DFT results

[ωB97M-V//ωB97X-D3(BJ)] gaseous PdCl, name: palladium monochloride: Cl 3p weight in the hole orbital created by vertical ionization = 73 %, Pd 4d weight in the hole orbital created by vertical ionization = 26 %, RMS radius of the orbital vacated by vertical ionization = 1.5 Å
[ωB97M-V//ωB97X-D3(BJ)] gaseous CF2Cl2, name: dichlorodifluoromethane: Cl 3p weight in the hole orbital created by vertical ionization = 99 %, RMS radius of the orbital vacated by vertical ionization = 1.8 Å
[ωB97M-V//ωB97X-D3(BJ)] gaseous CuCl(PF3), name: chloro(trifluorophosphine)copper: Cl 3p weight in the hole orbital created by vertical ionization = 77 %, Cu 3d weight in the hole orbital created by vertical ionization = 19 %, RMS radius of the orbital vacated by vertical ionization = 1.5 Å
[ωB97M-V//ωB97X-D3(BJ)] gaseous ZrF2Cl2, name: dichlorodifluorozirconium: Cl 3p weight in the hole orbital created by vertical ionization = 98 %, RMS radius of the orbital vacated by vertical ionization = 2.2 Å